Computed values

HSE06 on r²SCAN geometries run on amorphous In-Ga mixed oxide with a molar In-to-Ga ratio of 1:1, O atom (neighbours Ga at 1.88 Å (which has 4 O), In at 2.12 Å (6 O), In at 2.25 Å (6 O); 1.91 Å from the defect) at an O vacancy (charge +1; the missing O was bonded to 1 In and 2 Ga; nearest metals Ga at 1.7 Å, Ga at 2.0 Å, In at 2.3 Å, In at 3.5 Å and In at 3.5 Å) (remark: not checked against measurements; a learned potential made the glass; this form is never the stable one in HSE06) finished: isotropic ¹⁷O hyperfine coupling = -64.2 MHz, principal ¹⁷O hyperfine value (smallest in size) = -48.5 MHz, principal ¹⁷O hyperfine value (middle in size) = -49.3 MHz, principal ¹⁷O hyperfine value (largest in size) = -94.7 MHz
DFT (r2SCAN) run on amorphous InGaZnO_x (In/Ga/Zn molar ratio 2/2/1), Ga atom (bonded to 4 O at 1.80 to 1.98 Å), undefected host, quenched structure no. 3 (remark: such values missed their lab check; a learned potential made the glass) finished: quadrupole coupling C_Q of ⁷¹Ga = 28.0 MHz, field-gradient asymmetry η = 0.21
PBEsol at r²SCAN's lattice run on β-Si3N4 [P63/m], Mg on Si's site next to a vacancy of N, charge +1, Cs symmetry finished: mean distance from Mg to 3 N neighbours (for the defect's Mg) = 1.928 Å
rev-vdW-DF2 run on dissociation of CH3CH* into CH2CH* and H* on the Si-terminated TiSi(210) surface (lattice parameters b < c < a) finished: C-H distance in the transition state (breaking bond) = 1.76 Å, magnitude of the transition state's imaginary frequency (rigid slab) = 813 cm-1, net Bader charge on the adsorbate in the transition state = -1.44 e, zero-point correction to the forward barrier = -0.15 eV
DFT (r2SCAN) run on amorphous InGaZnO_x (In/Ga/Zn molar ratio 10/1/1), In atom (bonded to 5 O; 3.81 Å from the defect) at an O vacancy holding two H (charge 0; as two H on metals; the missing O was bonded to 3 In and 1 Zn; nearest metals In at 2.1 Å, In at 2.2 Å, Zn at 2.3 Å, In at 3.1 Å and In at 3.2 Å) (remark: such values missed their lab check, which had only other elements; a learned potential made the glass) finished: quadrupole coupling C_Q of ¹¹⁵In = -136 MHz, field-gradient asymmetry η = 0.59
HSE06 on r²SCAN geometries run on amorphous InGaZnO_x (In/Ga/Zn molar ratio 3/2/1), Ga atom (bonded to 4 O at 1.78 to 1.90 Å), undefected host, quenched structure no. 2 (remark: such values missed their lab check; a learned potential made the glass) finished: quadrupole coupling C_Q of ⁷¹Ga = -23.3 MHz
CCSD(T)//PBE0-D3(BJ) run on gas-phase reaction BH2(iBu) → BH + isobutane (remark: not checked against measurements) finished: reaction enthalpy at 298 K = 334.0 kJ/mol
optB88-vdW//rev-vdW-DF2 run on surface reaction SiH4_ad → SiH3_ad + H_ad on Si-terminated MoSi2(112) (tetragonal phase) in the presence of 12.1 coadsorbed O per nm², surface cell area 1.24 nm² (remark: the same calculation in rev-vdW-DF2 missed its lab check on clean surfaces' barriers; the surface itself rearranges; the layer has a lower arrangement that the search missed; the barrier may be too high, as the path starts above the reactants' lowest state; the layer rearranges into a higher form than its reference, and a lower one may exist; may include a further rebuilding of the surface) finished: activation barrier from the adsorbed reactant = 1.52 eV, reverse activation barrier from the separately adsorbed products = 1.28 eV
HSEsol run on Si2N2O [Cmc21], B on Si's site next to interstitial H, in its lowest form at each charge (remark: not checked against measurements) finished: lowest principal value of the elastic dipole (positive if it expands the crystal) (charge 0) = -7.2 eV, middle principal value of the elastic dipole (positive if it expands the crystal) (charge 0) = -4.1 eV, highest principal value of the elastic dipole (positive if it expands the crystal) (charge 0) = 5.1 eV
DFT (PBEsol) run on wurtzite ZnO with Sr on 8.33% of the cation sites, stress-free, one quasi-random Zn44Sr4O48 cell (remark: not checked against measurements) finished: static permittivity perpendicular to c (at fixed strain) = 9.91, static permittivity along c (at fixed strain) = 10.92
r²SCAN+rVV10 with PBEsol's Born charges and ε∞ run on Ba4Zr3O10 in the Ruddlesden-Popper structure, stress-free, space group I4/mmm, the ideal Ruddlesden-Popper cell's axes a ≤ b, single domain at 0 K and fixed strain finished: static permittivity along a = 44.7, static permittivity along b = 44.7, static permittivity along c = 27.5
r²SCAN ΔSCF run on 4H-CSi [P63mc], F_C–V_Si pair, 4H polytype, charge -1, on the Si site with 4 C at 1.88 to 1.89 Å and the C site with 4 Si at 1.88 to 1.90 Å, atom: Si with 3 C at 1.83 to 1.84 Å and 1 F at 1.91 Å, 1.9 Å from the defect (remark: such values missed their lab check; the frozen core may make Si's shifts 10 to 20% too large) finished: initial-state part of the Si 2p shift (relative to the same site in the perfect crystal) = 0.99 eV